DFT results

We ran r2SCAN meta-GGA on Ni<sub>8</sub>Si (I4/mmm, #139) (remark: metallic, and in good metals electrons carry most of the heat) and found that its bulk over shear modulus is 2.26, its longitudinal sound speed is 6.37 km/s, its transverse sound speed is 3.36 km/s, its mean sound speed is 3.75 km/s, its Debye temperature is 511 K and its minimum lattice thermal conductivity is 1.5 W/(m K).
We ran r2SCAN meta-GGA on Pd<sub>4</sub>BBi (C2/c, #15) (remark: metallic, and in good metals electrons carry most of the heat) and found that its bulk over shear modulus is 4.41, its longitudinal sound speed is 3.90 km/s, its transverse sound speed is 1.63 km/s, its mean sound speed is 1.84 km/s, its Debye temperature is 219 K and its minimum lattice thermal conductivity is 0.63 W/(m K).